Simulation summary

an antipolar Pbca HfO2 (211) slab in vacuum (5 cation layers) (indexing cell: 10.0 × 5.2 × 5.0 Å, in-plane lattice: relaxed, reference area: as cut, surfaces: bare) was studied in PBEsol on r2SCAN+rVV10 geometries (remark: not checked against measurements), where its surface energy (mean of both faces) equals 1.3 J/m2, its energy relative to the bulk monoclinic (P21/c) phase equals 391.9 meV per cation, its energy of the crystal that it was cut from relative to the bulk monoclinic (P21/c) phase equals 42.3 meV per cation and its magnitude of the difference between its faces' vacuum levels equals 0.00 eV.
an antipolar Pbca ZrO2 (100) slab in vacuum (5 cation layers) (indices in the a, b, c = 10.1, 5.3, 5.1 Å setting, adsorbate-free) was studied in LDA on r2SCAN+rVV10 geometries (remark: not checked against measurements; it may have no barrier to the lower form; only metastable), where its surface energy (mean of both faces) equals 2.1 J/m2, its energy relative to the bulk monoclinic (P21/c) phase equals 734.1 meV per cation and its magnitude of the difference between its faces' vacuum levels equals 0.05 eV.